Calculated properties

crystal & symmetry & system & method & computed band gap in the cell [eV] \\
\hline
Sb$_{2}$Sr$_{4}$Te & I$\bar{4}$2d, #122 & light: 638, lifetime: 1, gap: HSE06, bands: semilocal & HSE06, with r2SCAN's spin-orbit correction & 1.79 \\
CuGa$_{3}$P$_{2}$S$_{2}$ & P$\bar{4}$m2, #115 & light: 638, lifetime: 1, gap: HSE06, bands: semilocal & HSE06, with r2SCAN's spin-orbit correction & 1.90 \\
Ba$_{2}$BiSbSr$_{2}$Te & P2$_{1}$2$_{1}$2$_{1}$, #19 & light: sun, lifetime: 1, gap: HSE06, bands: semilocal & HSE06, with r2SCAN's spin-orbit correction & 1.39 \\
LiMg3BiTe2 & Pmn21 & light: sun, lifetime: 1, gap: HSE06, bands: semilocal & HSE06, with r2SCAN's spin-orbit correction & 1.26 \\